Calculated properties

formula  case  method  remark  transition level above valence band of Si0.75Ge0.25 (0/-1) [eV]  transition level below conduction band of Si0.75Ge0.25 (0/-1) [eV]  transition level above valence band of amorphous SiO2 (0/-1) [eV]  transition level below conduction band of amorphous SiO2 (0/-1) [eV]  transition level above valence band of Si0.75Ge0.25 (-1/-2) [eV]  transition level below conduction band of Si0.75Ge0.25 (-1/-2) [eV]
a Ge vacancy near the interface of SiO2 on Si0.75Ge0.25(110) strained to Si  6.8 Å into the Si0.75Ge0.25 from interface 1, at a site bonded to 1 Ge + 3 Si  HSE06 hybrid DFT  one site in one model; a nearby site is lower; a lower state of another sort isn't counted; this method missed its lab check  0.49  0.40  4.32  3.15  0.52  0.37